1. (0 2 $\bar{1}$) PtNi$_7$Si$_8$ surface (P$\bar{1}$), NM calculation: DFT-r2SCAN surface energy γ 1.86 J/m^2
2. AlMg$_2$AgS$_4$ (I$\bar{4}$2m): DFT-r2SCAN lattice thermal conductivity along the c axis at room temperature (BTE, r2SCAN) 3.82 W/(m·K)
3. (1 0 1) CoFeZr surface (Imma): DFT-r2SCAN surface energy γ 2.40 J/m^2
4. In$_3$AsS$_3$ (Cm): HSEsol formation energy from the elements -0.54 eV per atom
5. delafossite AgScO2 (R-3m): DFT-r2SCAN crystal density 5.57 g/cm3, decomposition energy ΔE$_d$ (compound minus competing phases) -32 meV/atom, atomization energy per atom 5.64 eV per atom
6. SnTiCa$_2$O$_6$ (P2$_1$/c): DFT-HSE06 calculated bandgap energy 4.85 eV
7. Bi$_4$Ga$_4$CdS (R3m), temperature: 300, mass of: Ga, mass: 209.0: Boltzmann equation in r2SCAN+rVV10, with Ga's mass set to 209 mean relative phonon linewidth at room temperature (BTE, r2SCAN, one element's mass changed) 1.61 %, relative coherence contribution to the lattice thermal conductivity at room temperature (BTE, r2SCAN, one element's mass changed) 1.31 %, 4-phonon to total scattering rate ratio τ$_{4ph}$⁻¹/τ$_{tot}$⁻¹ for heat-carrying modes with one element's mass rescaled (phonon BTE, r2SCAN, 300 K) 24.4 %, phonon MFP at 50% κ$_L$ accumulation at room temperature from the r2SCAN BTE with the atomic mass of one element modified 138.1 nm
8. YNi2B2C (I4/mmm), wavelength: 633, thickness: 10: DFT-PBEsol lowest principal plasma energy 4.19 eV, ratio of the two largest principal plasma energies (smaller/larger) 1, R(633 nm) 52 %, −ε′/ε″ (633 nm) 0.00, CIELAB L* 77, CIELAB a* 2
9. TlPt$_3$As (P4mm): the Boltzmann equation for a metal (on r2SCAN's electron-phonon coupling, with PBEsol's spin-orbit correction) electron mean free path λ at room temperature (r2SCAN, with any SOC correction) 15.8 nm, ρ$_{ph}$(300 K) 23.33 uOhm cm, line resistivity at 8 nm linewidth and 300 K (square cross-section, r2SCAN with any spin-orbit coupling correction) 45.4 uOhm cm, electron Drude lifetime τ$_D$ at room temperature from r2SCAN, with spin–orbit correction if any 24.1 fs, maximum-to-minimum directional resistivity ratio from r2SCAN with any spin-orbit coupling correction 1.61, ρ$_{ph}$(300 K) along the best-conducting direction (r2SCAN, SOC-corrected where applicable) 20.39 uOhm cm
10. Ti4WIr3 (I4/mmm), (104) surface: DFT-r2SCAN electron work function 3.90 eV
11. pyrochlore Y$_2$Ge$_2$O$_7$: DFT-r2SCAN calculated bandgap energy 4.01 eV
12. Fe4AlSi3 (P4/mmm): DFT-r2SCAN mean atomic volume 10.4 Å^3/atom
13. Cd$_{12}$Au$_7$K$_2$ (P$\bar{6}$): DFT-r2SCAN bulk modulus K 55 GPa
14. Fe7O4(PO4)4 (P-1), u: 5.5, double counting: following, bands: pbesol, kelvin: 600, wavelength: 633: PBEsol+DMFT at 600 K with U = 5.5 eV and no U on the anions, paramagnetic, at long wavelengths (remark: with a gap that is probably too wide) DMFT refractive index n in the long-wavelength limit 1.83
15. Y$_2$BaS$_4$ (Pnma): DFT-r2SCAN formation energy from the elements -2.49 eV per atom
16. In$_3$Zr$_2$Sc$_3$ (P6$_3$/mcm): DFT-r2SCAN shear modulus 40 GPa, Young modulus 102 GPa